DFT results

crystal, system, theory, remark, result
bare β-Si₃N₄ (0001) surface, "C atom (in C3H9Si; bonded to 3 H and Si; C-Si 1.86 Å) of the adsorbed product of the step SiMe3(NMe2) → SiMe3* + NMe2*, adsorption density 0.67 nm⁻²", HSE06 ΔSCF on r²SCAN+rVV10 geometries, "its lab check passed, but had no case like this; the surface is metastable, as it has a lower form; the product may have lower forms", "C 1s binding energy (referenced to the vacuum level of the adsorbate-free surface, calibrated to one measured line) 289.20 eV"
4H-SiC (P63mc) with N on 6.25% of the C sites (3.0×10²¹ cm⁻³), "periodic array of neutral dopants, site beside 4 Si (quasi-cubic), at the undoped r2SCAN lattice, site symmetry 3m, no spin-orbit coupling", HSE06 on r²SCAN geometries, "not checked against measurements; another form is close in energy, and other methods may prefer it", "EF relative to the CB edge (undoped host, rigid bands, equal number of added electrons) 0.547 eV; N(EF) of the undoped host with rigid bands filled to the same electron concentration 1.1e+22 per eV per cm³"
methylated a-SiO₂ (SiOCH model) with 2.8 Si-CH₃ and 1.4 OH per nm², "reaction O-H* + AlMe3 → O-AlMe2* + CH4 (AlMe3 = trimethylaluminium), lateral cell area 1.45 nm², under 10 Pa of gas", transition-state theory on rev-vdW-DF2//r²SCAN+rVV10, this method missed its lab check on sticking probabilities; one patch of a glass that a learned potential made; the slab may have a lower form, "lg(r_net / s⁻¹) per site, competing pathways excluded, T = 150 °C 4.4; lg(r_net / s⁻¹) per site, competing pathways excluded, T = 250 °C 3.8; lg(r_net / s⁻¹) per site, competing pathways excluded, T = 350 °C 3.2; lg(r_net / s⁻¹) per site, competing pathways excluded, T = 450 °C 2.6"
low-density a-InGaZnO₄ (ρ = 4.75 g/cm³), "Zn atom (bonded to 4 O at 1.89 to 2.08 Å), pristine, quenched model 3", r²SCAN, "such values missed their lab check; a learned potential made the glass; the sign means little, as η is near 1", ⁶⁷Zn quadrupole coupling constant (C_Q) -21.4 MHz; asymmetry parameter η of the electric field gradient tensor 0.95
the gas-phase dissociation GaH(NH2)⁻ → Ga(NH2) + H⁻, -, ωB97M-V//ωB97X-D3(BJ), not checked against measurements, fragmentation energy at 0 K 1.70 eV
Co(0001) (clean surface), "surface Co atom (bonded to 2 H and 9 Co; 0.1 Å above the adsorbate-free surface's top heavy atom; one of 2 alike) beside reacted H2 (split into 2 × H (on Co)), adsorption density 1.19 nm⁻²", RPBE ΔSCF on r²SCAN+rVV10 geometries, "its calibration, in a metal, may not carry over; other products may be lower; about the mean of a spin-split line", cobalt 2p3/2 electron binding energy below the Fermi level after calibration against a single experimental peak 778.14 eV
monoclinic HfO₂(1̄11) hydroxylated to 2.3 bridged and 2.3 terminal OH groups/nm², "C atom (in C3H8HfN; bonded to 3 H and C) of the adsorbed product of the step O-H* + (O)2Hf(NEtMe)2* → (O)3Hf(NEtMe)* + HNEtMe (earlier: Hf(NEtMe)4 binds at O-H and loses NEtMe as HNEtMe, then the grafted group loses NEtMe as HNEtMe to another O-H), adsorption density 0.76 nm⁻²", r²SCAN+rVV10, the product may have lower forms, shortest C–H bond 1.09 Å; longest C-H bond distance 1.10 Å; d(C–C) 1.52 Å; height relative to the topmost heavy atom of the surface before adsorption 2.0 Å
pristine TiN(100), "reaction [C5H7O2]* + Mo(C6H6)2 → [C5H7O2]Mo(C6H6)* + C6H6 at a full inhibitor layer of acetylacetone (enol) (bound by Hacac → C5H7O2* + ½ H2; 3.4 per nm²), less one molecule per cell,, supercell area of 1.78 nm²", rev-vdW-DF2//r²SCAN+rVV10, not checked against measurements; a structure isn't fully relaxed; the top may be a constrained point on the way into the layer, transition-state energy relative to the separated reactants 1.36 eV